Computed values

When an undercoordinated Si atom with two Si neighbours and one O neighbour near the interface of a La-doped HfO2/SiO2 stack on Si(001) (0.5 Å into the Si from interface 1, the upper (001) face of Si against SiO2, total charge 0, reaction: Si• + H2 → Si-H + H) is calculated with LC-ωPBE (remark: one path at one site in one model; may include a change elsewhere in the stack; the same calculation in HSE06 missed its lab check), the reaction energy from separated reactants to separated products is 0.78 eV.
We ran LC-ωPBE on the •Ga≡N3 defect near the interface of Si3N4 on polar-face GaN (0.6 Å into the GaN from interface 1, the Ga face, (0001), of GaN against Si3N4, total charge 0, reaction: Ga• + H2 → Ga-H + H) (remark: one path at one site in one model; an end point may not be fully relaxed; not checked against measurements) and found that its reaction energy from separated reactants to separated products is 0.89 eV.